Calculated properties

| formula | system | method | remark | result |
|---|---|---|---|---|
| Si(100)-(2×1), with one F on each dimer atom | etch step (*Si)CF3 + HF(g) → *SiF + CHF3(g) (HF breaking the last C-Si back bond; once the site has reacted with 2 F2; C in place of the reacting Si atom), 1.18 nm² cell | HSE06-D3(BJ)//r²SCAN+rVV10 | not checked against measurements | energy change on adsorption of the intact reactant (negative if bound) -0.25 eV |
| AlN(0001) with 75% of the surface Al atoms bearing NH2 and 25% bearing NH3 | reaction N-H* + Mo(MeCp)(CO)2(NO) → N-Mo(CO)2(NO)* + MeCpH (Mo(MeCp)(CO)2(NO) = dicarbonyl(methylcyclopentadienyl)(nitrosyl)molybdenum), lateral cell area 1.00 nm², under 10 Pa of gas | transition-state theory on optB88-vdW//r²SCAN+rVV10 | r2SCAN+rVV10 missed its lab check on sticking probabilities; a higher saddle may lie on the way; the polar slab has an unscreened field; with estimated vibrations | common logarithm of the net per-site reaction rate in s⁻¹ at 150 °C, competition from other reactions ignored -25.9; common logarithm of the net per-site reaction rate in s⁻¹ at 250 °C, competition from other reactions ignored -21.1; common logarithm of the net per-site reaction rate in s⁻¹ at 350 °C, competition from other reactions ignored -17.9; common logarithm of the net per-site reaction rate in s⁻¹ at 450 °C, competition from other reactions ignored -15.5 |